{"formula": "SiO2(101) (α-cristobalite, 4.9 single silanols/nm²)", "case": "band of the bend of OH bonded to Ta (mixed with the antisymmetric Ta-O stretch of OH bonded to Ta; the 3rd highest in wavenumber of 3 such; one mode per cell) at the reacting site before the step Ta-O-H* + HfCl4 → Ta-O-HfCl3* + HCl (earlier: TaCl5 binds at O-H and loses Cl as HCl, then H2O replaces the grafted group's Cl with OH, releasing HCl (four times)), 1.6 nm² cell", "xc": "rev-vdW-DF2", "remark": "not checked against measurements", "infrared band strength per cell for out-of-plane polarisation [km/mol]": 39}